First-principles data

formula  space group  theory  result
hexagonal Sc<sub>6</sub>CoBi<sub>2</sub>  P-62m  r2SCAN  states at Fermi level with spin-orbit coupling 0.61 per eV per atom
orthorhombic SrMgPd<sub>2</sub>In<sub>4</sub>  Amm2  r2SCAN  states at the Fermi level 0.28 per eV per atom
CaRhPdAs2  I-4m2  r2SCAN  plasma frequency 3.91 eV; rms Fermi velocity 3.68 ×10⁵ m/s; resistivity times mean free path 13.3 ×10⁻¹⁶ Ω m²; lowest plasma frequency 3.47 eV; highest plasma frequency 4.67 eV; resistivity times mean free path along best axis 10.6 ×10⁻¹⁶ Ω m²
tetragonal TiNbAu<sub>4</sub>  P4/mmm  r2SCAN  magnetisation 0.13 T; spin polarisation at Fermi level -3 %